The reaction Si-H + H2O → Si-OH + H2 of one molecule with one Si-H bond in non-crystalline SiCN hydrogenated to 21 at.% H (cell formula Si46N32C26H28) (at one 1.49 Å bond picked for a low transition state and for a low product, with the attacked Si bonded to 1 H and 3 N, and the leaving H to 1 Si) was studied in rev-vdW-DF2 on r2SCAN+rVV10 geometries (remark: the same calculation in r2SCAN+rVV10 missed its lab check on reaction energies; the glass is a bond-switching model; this glass's gap and easiest reactions may be those of defects), where its overall reaction energy from the separated molecule and glass to the reacted glass and gaseous by-product (negative if exothermic) equals -1.28 eV.
Within rev-vdW-DF2, CH3CH* dissociation to CH3C* + H* at the (10-11) surface of ruthenium (remark: not checked against measurements) is found to have a ΔrE for separately adsorbed species of -0.93 eV.
the reaction NH3* + I* → NH2* + HI* on Si-terminated IrSi(011) (axes b < a < c) was studied in rev-vdW-DF2 (remark: not checked against measurements), where its ΔrE for separately adsorbed species equals 1.34 eV.
Within HSE06-D3(BJ)//r2SCAN+rVV10, the reaction O-H* + Al(OiPr)3 → O-Al(OiPr)2* + iPrOH (first ligand exchange) on hydroxylated α-Al2O3(0001) with 15.3 bridging OH/nm² (surface cell area 1.37 nm²) (remark: not checked against measurements; other bonds change too) is found to have an energy of the separated products relative to the separated reactants of -1.80 eV.
The reaction Si-O + H2O → Si-OH + H-O of one molecule with one Si-O bond in Si36O75H6 model of amorphous SiO2 with a 1:6 OH-to-Si ratio (arithmetic mean across 3 typical bonds) was studied in PBE0-D3(BJ) on r2SCAN+rVV10 geometries (remark: the same calculation in r2SCAN+rVV10 missed its lab check on reaction energies; the glass is a bond-switching model), where its energy of reaction from the separated gas molecule and glass, negative when energetically favored equals 0.20 eV.
Within HSE06-D3(BJ)//r2SCAN+rVV10 with a CCSD(T) cluster correction, the reaction SiH3CH3(g) + H* → SiH2CH3* + H2(g) (exchange with a surface group; the two bonds swap partners) at a surface Ge atom next to Si on 2×1-reconstructed silicon (001) surface passivated with hydrogen (2.36 nm² surface cell) (remark: not checked against measurements; a state may be no true minimum) is found to have a ΔE (separated reactants → adsorbed products, before desorption) of -0.38 eV and a gaseous product desorption energy of 0.03 eV.
the reaction CH3CH2CH3* → CH3CH2CH2* + H* on Al-terminated γ-TiAl(110) was studied in rev-vdW-DF2 (remark: not checked against measurements), where its ΔrE for separately adsorbed species equals 0.19 eV.
Within r2SCAN+rVV10//rev-vdW-DF2, SiCl2F_ads → SiClF_ads + Cl_ads on silicon-terminated NbSi2(10-12) (remark: not checked against measurements) is found to have a ΔrE for separately adsorbed species of -0.41 eV.
Within r2SCAN+rVV10, the reaction AlMe2(OiPr) → C5H12AlO* + H* (by C-H scission; AlMe2(OiPr) = isopropoxodimethylaluminium) on pristine Mo(110) (1.12 nm² surface unit cell) (remark: not checked against measurements; other bonds change too) is found to have an energy of the adsorbed products relative to the separated reactants of -3.83 eV.
Within optB88-vdW//rev-vdW-DF2, the elementary step RuF2(ads) + H(ads) → RuF(ads) + HF(ads) on CsCl-type RuSi(110) with Ru/Si termination (remark: this method puts whole depositions too far uphill) is found to have a ΔrE for separately adsorbed species of 0.10 eV.
Within RPBE//rev-vdW-DF2, the reaction CH3NCH2* → CH3NCH* + H* on Si-terminated ZrSi2(021) (axes c < a < b) (remark: not checked against measurements) is found to have a ΔrE for separately adsorbed species of -0.37 eV.
the reaction AlH2(CH3)* → AlH2* + CH3* on Al-terminated θ-CuAl2(001) was studied in rev-vdW-DF2 (remark: this method puts whole depositions too far uphill), where its ΔrE for separately adsorbed species equals 0.17 eV.
the reaction WO2* → WO* + O* on W(110) was studied in r2SCAN+rVV10//rev-vdW-DF2 (remark: this method puts whole depositions too far uphill), where its ΔrE for separately adsorbed species equals 0.16 eV.
Within rev-vdW-DF2, the dissociation of adsorbed CH3CH2CH2C into adsorbed CH3CH2CHC and H on the Al/Sc-terminated Al3Sc(111) surface (remark: not checked against measurements) is found to have a ΔrE for separately adsorbed species of -0.26 eV.
The reaction MoCl5 → MoCl4* + Cl* at a full inhibitor layer of acetylacetone (enol) (bound by Hacac + OH* → C5H7O2* + H2O; 3.0 per nm²) on m-ZrO2(-111) hydroxylated with 4.5 bridging OH nm⁻² (1.33 nm² surface unit cell) was studied in r2SCAN+rVV10 (remark: not checked against measurements), where its energy of the adsorbed products relative to the separated reactants equals -0.06 eV.
The reaction O-H* + SiMe3(NMe2) → O-SiMe3* + HNMe2 (SiMe3(NMe2) = (dimethylamino)trimethylsilane) on TiN(111) with a full monolayer of O at the next-layer N lattice sites and 1/3 ML H bonded to O (0.93 nm² surface unit cell) was studied in RPBE//r2SCAN+rVV10 (remark: not checked against measurements), where its energy of the adsorbed products relative to the separated reactants equals 0.03 eV, its reaction energy between isolated reactants and isolated products equals 0.00 eV and its by-product desorption energy equals -0.03 eV.
The reaction Hf-O + H2 → Hf-H + H-O of one molecule with one Hf-O bond in amorphous HfO2 (at one 1.91 Å bond picked for a low product, with the attacked Hf bonded to 6 O, and the leaving O to 2 Hf at an angle of 140° to the bond) was studied in r2SCAN+rVV10 (remark: this method missed its lab check on reaction energies; a learned potential made the glass; the search is unsure in glasses with a metal; the attacked bond doesn't fully break), where its energy of reaction from the separated gas molecule and glass, negative when energetically favored equals 0.14 eV.
Within optB88-vdW//rev-vdW-DF2, the reaction Hf(N(CH3)2)(NH2)* → Hf(N(CH3)2)* + NH2* on Hf/N-terminated HfN(100) (remark: this method puts whole depositions too far uphill; the program warned about an electronic state) is found to have a ΔrE for separately adsorbed species of 1.37 eV.
The reaction C6H5S* + H* → PhSH at a full inhibitor layer of benzenethiol (bound by PhSH + NH2* → C6H5S* + NH3; 3.4 per nm²) on amorphous Si3N4, surface groups: 4.3 NH2/nm² + 4.3 NH/nm² (1.16 nm² surface unit cell) was studied in HSE06-D3(BJ)//r2SCAN+rVV10 (remark: r2SCAN+rVV10 missed its lab check on layers' densities and losses; its edge-sharing tetrahedra may be unusually reactive; one patch of a glass that a learned potential made; the slab has a lower form), where its reaction energy to the adsorbed products equals 3.12 eV, its E_rxn, separated final state equals 4.09 eV and its by-product desorption energy equals 0.97 eV.
the reaction SiHF2* → SiHF* + F* on Si-terminated tetragonal WSi2(112) was studied in RPBE//rev-vdW-DF2 (remark: not checked against measurements; the surface itself rearranges), where its ΔrE for separately adsorbed species equals -0.08 eV.
the BN(a) → B(a) + N(a) dissociation step on the Ni/Si-terminated NiSi(111) facet was studied in optB88-vdW//rev-vdW-DF2 (remark: not checked against measurements), where its ΔrE for separately adsorbed species equals 0.43 eV.
Within HSE06-D3(BJ)//r2SCAN+rVV10, the reaction Cl* + H* → HCl(g) (recombinative desorption) at two neighbouring atoms of a step's edge (C-Cl and C-H) on otherwise hydrogen-covered (0001) face of 4H-SiC with bilayer steps (surface cell area 2.62 nm²) (remark: not checked against measurements) is found to have an overall reaction energy, products separated of 3.24 eV.
The reaction Si-O + H2O → Si-OH + H-O of one molecule with one Si-O bond in amorphous-phase Zn2SiO4 (arithmetic mean across 3 typical bonds) was studied in r2SCAN on r2SCAN+rVV10 geometries (remark: the same calculation in r2SCAN+rVV10 missed its lab check on reaction energies; a learned potential made the glass; the search is unsure in glasses with a metal; at some sites the attacked bond doesn't fully break; at some sites it includes a lasting rearrangement of the glass), where its energy of reaction from the separated gas molecule and glass, negative when energetically favored equals 0.64 eV.
Within HSE06-D3(BJ)//r2SCAN+rVV10, the reaction O-H* + O-Zr(C5H5)(NMe2)2* → (O)2Zr(C5H5)(NMe2)* + HNMe2 (later ligand exchange; following O-H* + ZrCp(NMe2)3 → O-Zr(C5H5)(NMe2)2* + HNMe2; the grafted Zr is bonded to two O of the surface) on amorphous InGaZnO4 surface with an OH density of 6.9 nm⁻² (surface cell area 1.16 nm²) (remark: not checked against measurements; one patch of a glass that a learned potential made) is found to have a ΔE_rxn (separated products, best site found) of 0.90 eV.
The reaction C=C + HF → C(F)-CH of one molecule with one C=C bond in hydrogenated amorphous carbon (a-C:H) with 36% H (modelled as C96H54) (at one 1.35 Å bond picked as typical, with the attacked C bonded to 3 C, and the double bond's other C to 1 H and 2 C at angles of 120° and 124° to the bond) was studied in r2SCAN+rVV10 (remark: this method missed its lab check on reaction energies; the glass is a bond-switching model), where its energy of reaction from the separated gas molecule and glass, negative when energetically favored equals -0.15 eV.
Within r2SCAN+rVV10, the reaction Si-O + HF → Si-F + H-O of one molecule with one Si-O bond in organosilicate glass (SiCOH) with two methyl groups to three Si (modelled as Si27C18O45H54) (at one 1.61 Å bond picked as typical, with the attacked Si bonded to 4 O, and the leaving O to 2 Si at an angle of 145° to the bond) (remark: this method missed its lab check on reaction energies; the glass is a bond-switching model) is found to have an energy of reaction from the separated gas molecule and glass, negative when energetically favored of -0.41 eV.
The reaction HfCl4 → HfCl3* + Cl* at a full inhibitor layer of butanethiol (bound by BuSH → C4H9S* + H*; 0.7 per nm²) on dried a-SiO2 substrate with strained Si exposed at the surface and free OH at 1.4 groups/nm² (1.45 nm² surface unit cell) was studied in ωB97M-V//r2SCAN+rVV10 (remark: not checked against measurements; one patch of a glass that a learned potential made; the slab has a lower form), where its energy of the adsorbed products relative to the separated reactants equals -1.23 eV.
The reaction H* + H* → H2(g) (recombinative desorption) at the two atoms of one dimer (Si-H and Si-H) on otherwise clean Si0.25Ge0.75(001)-2×1 (surface cell area 2.51 nm²) was studied in RPBE//r2SCAN+rVV10 (remark: not checked against measurements; one random arrangement of the alloy), where its overall reaction energy, products separated equals 1.56 eV, its energy change of reaction up to the adsorbed products equals 1.57 eV and its product desorption energy equals -0.01 eV.
Al(N(CH3)2)(Me-amd)_ad → Al(Me-amd)_ad + N(CH3)2_ad on a RhAl(110) slab with a mixed Al/Rh top layer (Me-amd: N,N'-dimethylacetamidinate) was studied in RPBE//rev-vdW-DF2 (remark: this method puts whole depositions too far uphill), where its ΔrE for separately adsorbed species equals 0.30 eV.
Within RPBE//rev-vdW-DF2, the reaction CCCCC* → CCCC* + C* on Si-terminated PtSi(011) (axes b < a < c) (remark: not checked against measurements) is found to have a ΔrE for separately adsorbed species of 1.03 eV.
Within r2SCAN+rVV10, the reaction HfCl4 → HfCl3* + Cl* at a full inhibitor layer of aniline (bound by aniline → C6H6N* + ½ H2; 4.3 per nm²), less one molecule per cell, on bare NiAl(110) (0.92 nm² cell) (remark: not checked against measurements) is found to have an energy of the adsorbed products relative to the separated reactants of -0.65 eV.
the reaction CoCp2* + H* → Co(Cp)* + CpH* on Co/Si-terminated CoSi(100) was studied in r2SCAN+rVV10//rev-vdW-DF2 (remark: this method puts whole depositions too far uphill; the energy of spin polarization is rev-vdW-DF2's; the slab's lower magnetic state isn't used), where its ΔrE for separately adsorbed species equals -2.17 eV.